Calculated properties

- β-Ba2TiO4, Cr_Ti: HSE (remark: further charges may be stable) PL FWHM (300 K, electron capture, initial charge +1) 0.78 eV
- monoclinic Al4GeO8 (C2/m), V_Ge: r²SCAN with HSE06 band edges (remark: further charges may be stable) PL FWHM (300 K, electron capture, initial charge -1) 0.56 eV
- triclinic Hf3ZrO8 (P-1), V_Hf, site 2i at 0.22 0.21 0.48: r²SCAN with HSE06 band edges (remark: further charges may be stable) PL FWHM (300 K, electron capture, initial charge -3) 0.76 eV
- K2ZrSi3O9 (P63/m), Al on Zr's site: r²SCAN with HSE06 band edges (remark: further charges may be stable) PL FWHM (300 K, electron capture, initial charge 0) 0.92 eV
- tetragonal Ag2BeGeS4 (I-4), Ge_S: r²SCAN with HSE06 band edges emission linewidth at 300 K for hole capture by the -1 charge state 0.25 eV
- monoclinic K3Al2As3 (P21/m), Mg_Al: r²SCAN+rVV10 with HSE06 band edges (remark: further charges may be stable) PL FWHM (300 K, electron capture, initial charge 0) 0.34 eV
- monoclinic BaW2TeO9 (P21), V_Te: r²SCAN with HSE06 band edges PL FWHM (300 K, electron capture, initial charge -3) 0.76 eV
- BaZn3Sn4O12 (Im-3), Cr on Sn's site: r²SCAN with HSE06 band edges PL FWHM (300 K, electron capture, initial charge +1) 0.55 eV